First-principles data

r²SCAN+rVV10 gives a gain peak (mostly the O-H stretch of weakly hydrogen-bonded OH bonded to Si; the lower in wavenumber of 2 such) in the infrared difference spectrum (after less before, reacting groups only, field normal to the surface, 20 cm-1 line width) of the step O-H* + MoCl5 → O-MoCl4* + HCl on α-cristobalite SiO2(101) surface with 4.9 single silanol groups per nm² (1.6 nm² supercell) (remark: such values missed their lab check in r2SCAN+rVV10; the product may have lower forms) a harmonic vibrational wavenumber ν̃ of 3672 1/cm.